First-principles data

## transition state for diffusion of B into the Ni-terminated δ-Ni2Si(100) surface, b < a < c convention, 1.9 B/nm², between the global surface minimum and the most stable site in the first 2.15 Å
rev-vdW-DF2 results
frequency ν of the softer of the two B vibrations perpendicular to the diffusion path, host held fixed: 664 cm-1
frozen-host vibration frequency of the boron atom for the harder of its two modes transverse to the path: 713 cm-1